Relaxed structures from a DFT study of In on Al's site at the Al core of the 30° Shockley partial in AlAs (F-43m)

They can include metastable forms and reference structures, such as a clean host or a free molecule. Learned potentials proposed many of the starting structures, and made any amorphous part.

The defect in the dipole's cell (Al287As288In, charge +2), relaxed in r2SCAN:
576
Lattice="21.4726 -19.6914 0.9582 20.3661 19.6914 -0.876 0 0 16.0645" pbc="T T T"
As 12.511 9.414 -0.371
Al 14.85 10.217 -0.25
Al 28.765 10.241 -0.308
As 17.214 6.142 -0.2
As 24.182 6.136 -0.165
Al 19.537 6.954 -0.167
Al 26.487 6.96 -0.223
As 19.511 9.411 -0.186
As 26.461 9.411 -0.23
Al 21.83 10.226 -0.18
As 14.878 12.683 -0.228
As 21.832 12.684 -0.15
Al 17.211 13.503 -0.158
Al 24.146 13.502 -0.179
As 21.941 2.857 -0.079
Al 17.282 3.688 -0.13
Al 24.244 3.682 -0.104
As 17.275 15.967 -0.074
As 24.169 15.96 -0.106
Al 15.236 0.418 0.045
Al 19.612 16.804 -0.049
As 12.992 -0.459 0.129
As 19.763 -0.413 0.06
Al 22.069 0.404 0.05
As 17.591 -3.684 0.205
Al 19.901 -2.868 0.174
Al 26.906 -2.876 0.243
Al 13.014 -2.921 0.282
As 29.337 -6.962 0.392
As 31.684 -3.619 0.384
Al 10.742 -6.303 0.464
Al 31.666 -6.116 0.484
As 10.777 -3.893 0.47
As 8.4 -7.011 0.594
Al 6.101 -2.898 0.708
Al 34.049 -2.905 0.778
As 6.149 -0.426 0.847
Al 3.911 0.446 0.951
As 34.322 -0.429 1.09
As 41.283 -0.423 1.062
Al 38.995 0.42 1.12
As 4.236 2.888 1.201
Al 6.597 3.685 1.271
Al 34.608 3.789 1.428
As 6.653 6.146 1.375
Al 32.251 0.673 1.5
As 34.594 6.222 1.493
As 32.28 3.048 1.646
Al 8.999 6.928 1.559
Al 11.345 10.249 1.616
As 11.439 2.819 1.667
As 13.705 6.137 1.714
Al 29.944 7.026 1.674
As 29.937 9.464 1.688
As 9.595 -0.612 1.754
Al 13.762 3.678 1.789
Al 27.687 3.713 1.834
As 20.703 6.136 1.85
As 27.654 6.163 1.786
Al 16.037 6.95 1.796
Al 23.016 6.954 1.841
As 16.022 9.411 1.77
As 22.989 9.409 1.825
Al 18.349 10.225 1.821
Al 25.3 10.225 1.786
As 25.296 12.679 1.813
As 18.454 2.862 1.9
As 25.406 2.861 1.914
Al 20.768 3.68 1.915
As 18.365 12.687 1.85
Al 20.689 13.507 1.869
As 20.742 15.968 1.949
Al 23.062 16.805 1.93
Al 25.553 0.409 2.048
As 16.304 -0.413 2.107
As 23.257 -0.421 2.066
As 30.195 -0.408 2.062
Al 11.785 0.405 2.056
Al 18.605 0.411 2.064
As 18.769 -16.81 2.192
Al 21.09 -15.978 2.159
As 21.148 -13.52 2.241
As 21.081 -3.689 2.19
Al 16.437 -2.868 2.214
Al 23.395 -2.876 2.198
Al 16.545 -12.672 2.294
Al 23.473 -12.703 2.253
As 16.534 -10.223 2.327
As 23.494 -10.241 2.284
Al 18.851 -9.412 2.283
Al 25.822 -9.431 2.331
As 18.824 -6.958 2.27
As 25.816 -6.965 2.306
Al 21.14 -6.145 2.256
As 14.139 -3.702 2.31
As 28.113 -3.681 2.291
Al 30.447 -2.875 2.343
Al 14.18 -6.159 2.35
Al 28.145 -6.154 2.377
Al 9.562 -3.012 2.395
As 30.493 -10.284 2.476
Al 11.892 -9.439 2.462
As 11.879 -6.996 2.496
As 32.836 -6.958 2.524
Al 7.237 -6.201 2.612
Al 35.18 -6.176 2.722
As 7.252 -3.752 2.665
Al 7.5 0.417 2.733
As 35.229 -3.699 2.8
Al 37.589 -2.892 2.892
As 2.846 -0.423 2.969
Al 0.56 0.423 3.023
As 37.766 -0.423 3.088
Al 35.499 0.469 3.138
As 7.819 2.825 3.264
As 35.676 2.909 3.424
Al 33.44 7.005 3.53
Al 10.188 3.589 3.609
As 10.181 6.073 3.596
As 12.512 9.412 3.647
Al 31.082 3.8 3.679
As 31.116 6.229 3.664
Al 12.51 6.934 3.7
Al 28.77 10.26 3.703
As 14.942 2.857 3.837
As 17.21 6.132 3.818
As 24.182 6.142 3.85
Al 26.485 6.973 3.796
As 19.513 9.409 3.831
As 26.465 9.425 3.786
Al 14.846 10.227 3.764
Al 21.833 10.228 3.837
As 14.867 12.699 3.783
Al 24.162 13.511 3.837
As 21.94 2.859 3.934
As 28.839 2.897 3.855
Al 17.273 3.675 3.89
Al 24.239 3.688 3.912
Al 19.534 6.949 3.852
As 21.846 12.688 3.866
Al 17.204 13.506 3.856
As 17.257 15.971 3.939
As 24.218 15.975 3.908
Al 28.992 0.462 4.039
Al 19.593 16.803 3.964
As 19.79 -0.419 4.066
As 26.724 -0.424 4.08
Al 15.082 0.41 4.082
Al 22.083 0.406 4.054
As 22.226 -16.809 4.162
Al 17.636 -15.968 4.214
Al 24.559 -15.98 4.175
As 17.606 -3.695 4.218
As 24.58 -3.693 4.228
Al 19.911 -2.873 4.189
As 12.745 -0.427 4.193
As 17.673 -13.512 4.291
As 24.627 -13.522 4.264
Al 19.995 -12.694 4.256
Al 26.961 -12.712 4.332
As 20.004 -10.235 4.289
Al 15.376 -9.422 4.348
Al 22.326 -9.422 4.289
As 15.352 -6.972 4.341
As 22.308 -6.962 4.272
Al 24.632 -6.155 4.3
Al 17.661 -6.149 4.28
Al 12.956 -2.88 4.302
Al 26.902 -2.881 4.268
As 13.067 -10.251 4.436
As 26.992 -10.246 4.352
As 29.336 -6.96 4.412
As 31.686 -3.624 4.419
Al 29.327 -9.44 4.46
Al 10.686 -6.141 4.488
Al 31.666 -6.123 4.506
As 10.643 -3.653 4.5
As 8.391 -6.984 4.609
Al 6.174 -2.896 4.719
Al 34.048 -2.894 4.807
As 6.439 -0.431 4.813
Al 4.1 0.415 4.937
As 34.295 -0.416 5.119
As 41.2 -0.422 5.071
Al 38.912 0.425 5.127
As 4.268 2.871 5.208
Al 6.617 3.676 5.27
As 6.663 6.139 5.379
Al 34.596 3.786 5.472
As 34.589 6.22 5.527
Al 9.004 6.929 5.568
Al 11.346 10.251 5.633
Al 32.243 0.674 5.668
As 11.396 2.789 5.708
As 32.267 3.053 5.682
As 13.694 6.119 5.735
Al 29.939 7.023 5.684
As 29.935 9.461 5.691
Al 13.739 3.653 5.816
As 27.648 6.165 5.798
Al 16.029 6.942 5.81
As 16.018 9.406 5.779
As 22.988 9.406 5.843
Al 18.347 10.223 5.834
Al 25.299 10.221 5.805
As 25.291 12.673 5.835
As 18.46 2.861 5.914
As 25.394 2.862 5.927
Al 20.773 3.679 5.932
Al 27.673 3.717 5.867
As 20.705 6.134 5.866
Al 23.017 6.951 5.859
As 18.365 12.686 5.859
Al 20.69 13.508 5.878
Al 23.066 16.81 5.928
Al 18.618 0.409 6.048
As 20.745 15.97 5.951
As 16.323 -0.421 6.06
As 23.232 -0.425 6.079
As 30.167 -0.418 6.083
Al 25.52 0.409 6.059
As 18.749 -16.81 6.21
Al 21.075 -15.978 6.176
As 21.076 -3.692 6.211
Al 16.437 -2.875 6.213
Al 23.389 -2.879 6.217
As 21.139 -13.52 6.258
Al 16.54 -12.674 6.317
Al 23.465 -12.698 6.27
As 23.489 -10.239 6.3
Al 18.848 -9.414 6.303
Al 25.819 -9.431 6.35
As 18.82 -6.96 6.292
As 25.813 -6.967 6.323
Al 14.184 -6.166 6.349
Al 21.137 -6.149 6.275
As 14.139 -3.712 6.286
As 28.106 -3.685 6.314
Al 11.658 0.391 6.275
As 16.531 -10.224 6.35
Al 11.892 -9.447 6.444
As 11.881 -7.005 6.44
Al 28.142 -6.156 6.399
Al 30.44 -2.881 6.38
As 30.495 -10.283 6.489
As 32.836 -6.957 6.545
Al 7.231 -6.211 6.641
Al 9.535 -3.008 6.633
Al 35.176 -6.164 6.742
As 7.23 -3.767 6.721
As 35.222 -3.687 6.829
Al 37.583 -2.887 6.912
As 2.868 -0.414 6.906
Al 0.572 0.424 6.977
Al 7.369 0.442 6.956
As 37.741 -0.42 7.118
Al 35.46 0.454 7.222
As 9.541 -0.604 7.257
As 7.781 2.86 7.302
As 35.665 2.9 7.457
Al 10.166 3.607 7.639
As 10.173 6.086 7.614
Al 33.425 7.027 7.558
Al 31.072 3.82 7.717
As 31.102 6.249 7.676
Al 12.507 6.937 7.717
As 12.512 9.414 7.664
Al 28.763 10.242 7.716
As 17.216 6.141 7.832
Al 26.485 6.96 7.821
As 19.511 9.411 7.847
As 26.46 9.411 7.804
Al 14.848 10.224 7.775
As 14.876 12.692 7.789
As 14.966 2.859 7.851
As 28.83 2.893 7.865
Al 17.284 3.687 7.903
Al 24.242 3.681 7.939
As 24.181 6.135 7.869
Al 19.538 6.953 7.868
Al 21.83 10.226 7.854
As 21.832 12.684 7.882
Al 17.21 13.507 7.868
Al 24.146 13.502 7.854
As 17.274 15.971 7.946
As 24.169 15.96 7.926
Al 28.931 0.448 8.037
As 21.939 2.856 7.954
Al 19.61 16.807 7.973
As 19.758 -0.416 8.088
As 26.671 -0.426 8.075
Al 15.238 0.417 8.078
Al 22.064 0.401 8.077
As 22.23 -16.81 8.166
Al 17.619 -15.973 8.236
Al 24.565 -15.983 8.177
As 17.588 -3.687 8.236
As 24.572 -3.699 8.243
Al 19.898 -2.87 8.205
As 12.994 -0.459 8.162
As 17.67 -13.517 8.311
As 24.629 -13.525 8.27
Al 19.99 -12.697 8.275
Al 26.966 -12.723 8.341
As 20.003 -10.24 8.306
Al 22.324 -9.426 8.307
As 22.306 -6.967 8.289
Al 24.628 -6.158 8.317
Al 17.651 -6.144 8.298
Al 13.015 -2.921 8.314
Al 26.889 -2.878 8.288
As 26.993 -10.254 8.366
Al 15.365 -9.413 8.367
As 15.337 -6.96 8.361
As 29.336 -6.963 8.43
As 31.69 -3.622 8.441
As 13.047 -10.218 8.456
Al 29.327 -9.443 8.475
Al 10.742 -6.303 8.495
Al 31.666 -6.115 8.524
As 10.778 -3.894 8.501
As 8.399 -7.01 8.622
Al 6.101 -2.898 8.74
Al 34.048 -2.841 8.839
As 6.149 -0.426 8.877
Al 3.911 0.446 8.978
As 41.273 -0.419 9.065
Al 38.98 0.421 9.113
As 34.215 -0.378 9.178
As 4.237 2.888 9.232
Al 6.598 3.685 9.303
As 6.653 6.145 9.407
Al 34.547 3.771 9.497
As 34.586 6.212 9.538
Al 8.999 6.928 9.591
As 11.44 2.819 9.7
As 32.231 3.049 9.676
As 13.706 6.137 9.747
Al 29.937 7.038 9.702
As 29.933 9.474 9.711
Al 11.344 10.252 9.65
As 9.595 -0.613 9.788
Al 13.763 3.678 9.822
As 27.656 6.152 9.82
Al 16.037 6.952 9.826
As 16.021 9.414 9.796
Al 25.302 10.225 9.821
As 25.296 12.679 9.846
As 18.457 2.862 9.934
Al 27.704 3.697 9.903
As 20.705 6.135 9.884
Al 23.019 6.952 9.878
As 22.99 9.408 9.859
Al 18.348 10.228 9.851
As 18.363 12.69 9.879
Al 20.686 13.51 9.899
As 30.059 -0.439 10.012
As 25.411 2.861 9.951
Al 20.771 3.679 9.952
As 20.738 15.972 9.976
Al 23.059 16.806 9.959
As 16.308 -0.413 10.141
As 23.237 -0.425 10.096
Al 11.786 0.405 10.089
Al 18.611 0.411 10.099
Al 25.528 0.406 10.082
As 18.758 -16.812 10.219
Al 21.08 -15.98 10.187
As 21.073 -3.693 10.222
Al 16.438 -2.868 10.247
Al 23.386 -2.879 10.232
Al 32.203 0.672 10.18
As 21.144 -13.523 10.271
Al 16.532 -12.676 10.333
Al 23.469 -12.707 10.284
As 23.489 -10.247 10.316
Al 18.846 -9.415 10.317
As 18.82 -6.961 10.302
As 25.807 -6.975 10.338
Al 21.136 -6.149 10.288
As 14.14 -3.701 10.341
As 28.09 -3.698 10.328
As 16.531 -10.226 10.361
Al 25.817 -9.437 10.363
Al 14.181 -6.158 10.382
Al 28.133 -6.162 10.414
Al 9.562 -3.013 10.427
Al 30.409 -2.853 10.372
As 30.494 -10.284 10.508
Al 11.892 -9.437 10.496
As 11.879 -6.993 10.527
As 32.838 -6.956 10.56
Al 7.237 -6.203 10.643
Al 35.185 -6.177 10.746
As 7.252 -3.753 10.697
As 35.247 -3.712 10.818
Al 7.498 0.416 10.766
Al 37.601 -2.887 10.919
As 2.841 -0.422 10.992
Al 0.554 0.424 11.038
As 37.843 -0.43 11.096
Al 35.559 0.39 11.174
As 7.818 2.824 11.297
As 35.663 2.865 11.458
Al 10.188 3.589 11.641
As 10.18 6.072 11.628
Al 33.433 7.017 11.567
Al 31.129 3.859 11.731
As 31.1 6.283 11.694
Al 12.509 6.933 11.732
As 12.512 9.411 11.679
Al 28.773 10.258 11.737
As 17.21 6.134 11.849
Al 26.494 6.968 11.832
As 26.468 9.421 11.819
Al 14.847 10.223 11.793
As 14.87 12.69 11.81
As 14.943 2.857 11.87
As 28.891 2.861 11.891
Al 17.273 3.676 11.922
As 24.188 6.139 11.885
Al 19.534 6.951 11.884
As 19.512 9.411 11.862
Al 21.832 10.23 11.869
As 21.843 12.692 11.897
Al 17.203 13.505 11.889
Al 24.16 13.514 11.869
As 24.214 15.978 11.94
As 21.947 2.859 11.97
Al 24.249 3.683 11.952
As 17.26 15.969 11.971
Al 19.594 16.803 11.996
As 19.796 -0.417 12.104
As 26.68 -0.428 12.111
Al 15.084 0.41 12.115
Al 22.091 0.406 12.097
Al 28.972 0.387 12.07
As 22.223 -16.808 12.187
Al 17.606 -15.982 12.243
Al 24.556 -15.981 12.204
Al 19.913 -2.872 12.223
As 12.747 -0.426 12.225
As 17.672 -13.521 12.322
As 24.627 -13.522 12.295
Al 19.99 -12.699 12.287
As 20.001 -10.24 12.321
Al 22.322 -9.426 12.32
As 22.303 -6.967 12.304
Al 24.625 -6.16 12.332
Al 17.663 -6.146 12.313
As 17.607 -3.692 12.251
As 24.568 -3.701 12.26
Al 12.957 -2.879 12.334
Al 26.884 -2.879 12.301
Al 26.961 -12.711 12.363
As 26.994 -10.246 12.383
Al 15.378 -9.415 12.381
As 15.354 -6.966 12.374
As 29.343 -6.955 12.442
As 31.707 -3.588 12.439
As 13.07 -10.238 12.47
Al 29.329 -9.435 12.491
Al 10.687 -6.139 12.52
Al 31.67 -6.09 12.532
As 10.643 -3.652 12.532
As 8.392 -6.984 12.641
Al 6.172 -2.897 12.751
Al 34.108 -2.898 12.841
As 6.431 -0.432 12.845
In 32.304 0.647 12.848
Al 4.091 0.415 12.968
As 41.231 -0.424 13.102
As 34.589 -0.52 13.221
Al 38.949 0.419 13.153
As 4.265 2.871 13.239
Al 6.614 3.675 13.302
As 6.661 6.139 13.411
Al 34.589 3.802 13.492
As 34.611 6.238 13.552
Al 9.003 6.928 13.6
As 11.395 2.789 13.74
As 32.294 3.112 13.72
Al 29.942 7.034 13.723
As 29.935 9.472 13.732
Al 11.343 10.253 13.662
Al 13.739 3.653 13.847
As 13.693 6.119 13.766
As 27.658 6.153 13.832
Al 16.028 6.942 13.842
As 16.017 9.406 13.813
Al 25.3 10.222 13.835
As 18.461 2.863 13.947
Al 27.708 3.697 13.875
As 20.705 6.136 13.898
Al 23.019 6.952 13.889
As 22.988 9.407 13.874
Al 18.345 10.224 13.867
As 18.363 12.687 13.894
As 25.29 12.674 13.867
Al 20.688 13.51 13.912
As 25.416 2.86 13.965
Al 20.773 3.68 13.964
As 20.742 15.972 13.987
Al 23.063 16.811 13.963
As 16.326 -0.419 14.094
As 23.246 -0.422 14.128
As 30.207 -0.403 14.099
Al 18.621 0.411 14.084
Al 25.541 0.406 14.108
As 18.753 -16.812 14.232
Al 21.074 -15.979 14.204
As 21.078 -3.689 14.246
Al 16.438 -2.873 14.246
As 21.142 -13.521 14.288
Al 16.552 -12.66 14.345
Al 23.465 -12.699 14.301
As 23.489 -10.24 14.332
Al 18.854 -9.407 14.335
As 18.824 -6.954 14.325
Al 21.14 -6.145 14.308
As 14.14 -3.709 14.319
As 28.106 -3.693 14.333
Al 23.392 -2.877 14.251
Al 11.656 0.391 14.307
As 16.54 -10.213 14.382
Al 25.818 -9.433 14.38
As 25.811 -6.97 14.353
Al 14.185 -6.163 14.382
Al 28.138 -6.157 14.424
Al 30.425 -2.831 14.375
As 30.494 -10.284 14.521
Al 11.892 -9.441 14.476
As 11.882 -6.999 14.474
As 32.835 -6.955 14.57
Al 7.232 -6.213 14.674
Al 9.535 -3.009 14.665
Al 35.185 -6.196 14.78
As 7.229 -3.768 14.753
As 35.248 -3.736 14.865
As 2.867 -0.414 14.946
Al 37.596 -2.891 14.951
Al 0.572 0.423 15.022
Al 7.365 0.441 14.988
As 37.843 -0.432 15.178
Al 35.585 0.451 15.217
As 9.539 -0.604 15.287
As 7.779 2.859 15.334
As 35.695 2.9 15.466
As 10.172 6.085 15.646
Al 33.433 7.034 15.571
Al 10.165 3.607 15.671
Al 31.102 3.825 15.705
As 31.111 6.255 15.719
Al 12.506 6.936 15.748
As 14.964 2.859 15.882
As 28.861 2.897 15.902
Al 29.013 0.45 16.042
As 26.736 -0.419 16.13
As 22.229 -16.809 16.198
Al 24.564 -15.983 16.21
Al 17.641 -15.969 16.263
As 17.682 -13.512 16.339
As 24.629 -13.524 16.303
Al 19.999 -12.693 16.306
As 20.009 -10.235 16.338
Al 22.329 -9.421 16.339
As 22.312 -6.962 16.321
Al 24.635 -6.152 16.347
Al 17.653 -6.141 16.33
As 24.585 -3.692 16.276
Al 26.966 -12.722 16.373
As 26.994 -10.253 16.398
Al 15.369 -9.409 16.397
As 15.34 -6.956 16.393
As 13.051 -10.212 16.486
Al 29.328 -9.442 16.507
